r2SCAN on HSE06 geometries gives an Y_Al center in alpha-alumina in No. 167 (charge +1, spin 1/2, about C1 symmetry, nucleus: Al with 5 O at 1.79 to 2.00 Å, 2.34 Å from the atom with the most spin) (remark: the sign means little, as η is near 1) a ²⁷Al CQ of -6.65 MHz.
HSE06 predicts that a H_i-H_i pair in 2H-aluminum nitride (charge -1, spin 1/2, about C3v symmetry, nucleus: Al with 4 N at 1.87 to 1.90 Å and 1 H at 2.00 Å, 2.0 Å from the atom with the most spin, mean of 3 alike) (remark: this charge is never the stable one) has a ²⁷Al CQ of -1.12 MHz, an EFG asymmetry (Vxx − Vyy)/Vzz of 0.40, a Voronoi spin population of the atom of 0.002 electrons, a Ns↑ − Ns↓ in the atom's PAW sphere of -0.001 electrons, a site-projected net spin of p character (PAW sphere) of -0.003 electrons and a Nd↑ − Nd↓ in the atom's PAW sphere of 0.005 electrons.